Calculated properties

Q: What does B3LYP-D4/C-PCM give for the second intermediate in the aqueous cleavage of the Si-O bond of Si(OH)3-OH by water (3 further explicit waters, in pure water, associative path; at this point: adduct)?
A: The Si–O distance to the leaving group is 1.720 Å.

Q: What does ωB97X-D3(BJ) give for gaseous Si(O)H⁺ (singlet, rearranged, cation of: hydridooxosilicon)?
A: The r(Si-O) is 1.540 Å, the r(Si-H) is 2.504 Å and the bond angle ∠(H–Si–O) is 0 degrees.

Q: What does ωB97X-D3(BJ) give for the reactant complex for the gas-phase reaction of Si(CH3)3(OCH3) with Si(OH)2(OSiH3)2 to give Si(CH3)3(OSi(OH)(OSiH3)2) and CH3OH (singlet; second reactant: a molecular model of a geminal silanol; surface modeled: silica)?
A: The r(Si–O) of the scissile bond is 1.68 Å, the Mayer bond order of the reaction's scissile Si–O bond is 0.99, the r(H–O) of the scissile bond is 0.98 Å, the Mayer bond order of the reaction's scissile H–O bond is 0.90, the d(Si–O) for the bond formed by the reaction is 3.78 Å and the MBO(Si–O) for the bond formed during the reaction is 0.00.

Q: What does B3LYP-D4/C-PCM give for the third transition state in the aqueous cleavage of the Si-O bond of Si(OH)F2-OSiH3 (a cluster model of SiO2) by water (helped by H3PO4) (3 further explicit waters, etchant at 1 mol/L, associative path; at this point: H transfer)?
A: The Si–O distance to the leaving group is 1.805 Å and the magnitude of the imaginary frequency ν‡ is 588 cm⁻¹.

Q: What does B3LYP-D4/C-PCM give for the first-formed intermediate in the aqueous reaction of H2F3⁻ with the SiO2 model cluster Si(OH)F2-OSiH3 that breaks the silicon–oxygen bond (3 further explicit waters, etchant at 1 mol/L, associative path; at this point: adduct)?
A: The Si–O distance to the leaving group is 1.679 Å.

Task: estimate the B3LYP-D4/C-PCM result for the first transition state in the aqueous cleavage of the Si-O bond of Si(NH2)2(OH)-OSiH3 (a cluster model of silicon oxynitride) by H3PO4 (3 further explicit waters, etchant at 1 mol/L, associative path; at this point: Si-O forms and 3 H transfers).
Answer: Si–O distance to the leaving group 1.650 Å, magnitude of the imaginary frequency ν‡ 667 cm⁻¹, length of the partially formed Si-O bond 1.960 Å and angle between the incoming and leaving groups at the reaction center 89 degrees

Q: What does B3LYP-D4/C-PCM give for the intermediate in the aqueous cleavage of the Si-O bond of Si(OSiH3)3-OSiH3 (a cluster model of SiO2) by F⁻ (3 further explicit waters, etchant at 1 mol/L, associative path; at this point: adduct)?
A: The Si–O distance to the leaving group is 1.763 Å, the internuclear separation R(Si–F) of the new bond is 1.749 Å and the angle of the new bond relative to the bond to the leaving group is 179 degrees.

Task: estimate the B3LYP-D4/C-PCM result for the first intermediate in the aqueous cleavage of the Si-O bond of SiH(OH)2-OSiH3 (a cluster model of hydrogen silsesquioxane) by HF (3 further explicit waters, etchant at 1 mol/L, associative path; at this point: adduct).
Answer: Si–O distance to the leaving group 1.793 Å, internuclear separation R(Si–F) of the new bond 1.747 Å and angle of the new bond relative to the bond to the leaving group 179 degrees

Task: estimate the B3LYP-D4/C-PCM result for the first intermediate in the aqueous cleavage of the Si-O bond of Si(OH)F2-OSiH3 (a cluster model of SiO2) by water (helped by H2SO4) (3 further explicit waters, etchant at 1 mol/L, its parts already together, associative path; at this point: adduct).
Answer: Si–O distance to the leaving group 1.655 Å

Task: estimate the B3LYP-D4/C-PCM result for the fifth transition state in the aqueous cleavage of the Si-O bond of Si(NH2)2(OH)-OSiH3 (a cluster model of silicon oxynitride) by H3PO4 (3 further explicit waters, etchant at 1 mol/L, associative path; at this point: Si-O breaks).
Answer: Si–O distance to the leaving group 2.709 Å and magnitude of the imaginary frequency ν‡ 71 cm⁻¹

Q: What does B3LYP-D4/C-PCM give for the intermediate in the aqueous cleavage of the Si-O bond of Si(CH3)3-OSiH3 (a cluster model of a low-k organosilicate) by F⁻ with NH4⁺ (3 further explicit waters, etchant at 1 mol/L, its parts already together, associative path; at this point: adduct)?
A: The Si–O distance to the leaving group is 1.851 Å, the internuclear separation R(Si–F) of the new bond is 1.963 Å and the angle of the new bond relative to the bond to the leaving group is 178 degrees.

Task: estimate the B3LYP-D4/C-PCM result for the first intermediate in the aqueous cleavage of the Si-O bond of Si(NH2)3-OSiH3 (a cluster model of silicon oxynitride) by HF with H3O⁺ (3 further explicit waters, etchant at 1 mol/L, its parts already together, associative path; at this point: adduct).
Answer: Si–O distance to the leaving group 1.671 Å, internuclear separation R(Si–F) of the new bond 1.737 Å and angle of the new bond relative to the bond to the leaving group 93 degrees

Task: estimate the B3LYP-D4/C-PCM result for the fourth intermediate in the aqueous cleavage of the Si-O bond of Si(OSiH3)F2-OSiH3 (a cluster model of SiO2) by water (helped by HF) (3 further explicit waters, etchant at 1 mol/L, associative path; at this point: adduct).
Answer: Si–O distance to the leaving group 1.942 Å

Task: estimate the B3LYP-D4/C-PCM result for the intermediate in the aqueous cleavage of the Si-O bond of Si(CH3)3-OSiH3 (a cluster model of a low-k organosilicate) by HO2⁻ (keeping its O-O bond) (3 further explicit waters, etchant at 1 mol/L, associative path; at this point: adduct).
Answer: Si–O distance to the leaving group 1.881 Å

Q: What does B3LYP-D4/C-PCM give for the first intermediate in the aqueous cleavage of the Si-O bond of Si(OSiH3)2F-OSiH3 (a cluster model of SiO2) by two HF (3 further explicit waters, etchant at 1 mol/L, its parts already together, associative path; at this point: adduct)?
A: The Si–O distance to the leaving group is 1.689 Å.

Q: What does B3LYP-D4/C-PCM give for the second transition state in the aqueous cleavage of the Si-O bond of Si(OH)3-OAs(OH)2 (a cluster model of arsenic-doped oxide) by water (3 further explicit waters, in pure water, associative path; at this point: H transfer)?
A: The Si–O distance to the leaving group is 1.773 Å and the magnitude of the imaginary frequency ν‡ is 501 cm⁻¹.

Q: What does B3LYP-D4/C-PCM give for the first intermediate in the aqueous cleavage of the Si-O bond of Si(OH)2F-OSi(OH)3 (a cluster model of SiO2) by H3PO4 with H3O⁺ (3 further explicit waters, etchant at 1 mol/L, its parts already together, associative path; at this point: adduct)?
A: The Si–O distance to the leaving group is 1.658 Å.

Q: What does B3LYP-D4/C-PCM give for the fourth transition state in the aqueous cleavage of the Si-O bond of Si(OSiH3)3-OH (a cluster model of SiO2) by HF with HCl (3 further explicit waters, etchant at 1 mol/L, its parts already together, associative path; at this point: H transfer)?
A: The Si–O distance to the leaving group is 1.718 Å and the magnitude of the imaginary frequency ν‡ is 444 cm⁻¹.

Task: estimate the B3LYP-D4/C-PCM result for the fourth transition state in the aqueous cleavage of the Si-O bond of SiF3-OSi(OH)3 (a cluster model of SiO2) by HF with H3PO4 (3 further explicit waters, etchant at 1 mol/L, its parts already together, associative path; at this point: H transfer).
Answer: Si–O distance to the leaving group 1.930 Å and magnitude of the imaginary frequency ν‡ 187 cm⁻¹

Task: estimate the B3LYP-D4/C-PCM result for the second intermediate in the aqueous cleavage of the Si-O bond of Si(OH)3-OH by H3PO4 (3 further explicit waters, etchant at 1 mol/L, associative path; at this point: adduct).
Answer: Si–O distance to the leaving group 2.067 Å

Task: estimate the B3LYP-D4/C-PCM result for the fourth transition state in the aqueous cleavage of the Si-O bond of SiF3-OSi(OH)3 (a cluster model of SiO2) by HF (3 further explicit waters, etchant at 1 mol/L, associative path; at this point: Si-O breaks).
Answer: Si–O distance to the leaving group 3.106 Å and magnitude of the imaginary frequency ν‡ 43 cm⁻¹

Task: estimate the B3LYP-D4/C-PCM result for the second transition state in the aqueous cleavage of the Si-O bond of Si(OH)3-OSiH3 (a cluster model of SiO2) by HF with acetic acid (3 further explicit waters, etchant at 1 mol/L, its parts already together, associative path; at this point: H transfer).
Answer: Si–O distance to the leaving group 1.658 Å and magnitude of the imaginary frequency ν‡ 468 cm⁻¹

Q: What does B3LYP-D4/C-PCM give for the first transition state in the aqueous cleavage of the Si-O bond of Si(OH)3-OHf(OH)3 (a cluster model of a silicate of Hf) by F⁻ (3 further explicit waters, etchant at 1 mol/L, associative path; at this point: Si-F forms)?
A: The Si–O distance to the leaving group is 1.692 Å, the magnitude of the imaginary frequency ν‡ is 178 cm⁻¹, the length of the partially formed Si-F bond is 2.222 Å and the angle between the incoming and leaving groups at the reaction center is 78 degrees.

Q: What does B3LYP-D4/C-PCM give for the first transition state in the aqueous cleavage of the Si-O bond of SiF3-OSi(CH3)3 (a cluster model of a silylated oxide or low-k film) by water (3 further explicit waters, in pure water, associative path; at this point: 2 Si-O bonds form)?
A: The Si–O distance to the leaving group is 1.653 Å and the magnitude of the imaginary frequency ν‡ is 86 cm⁻¹.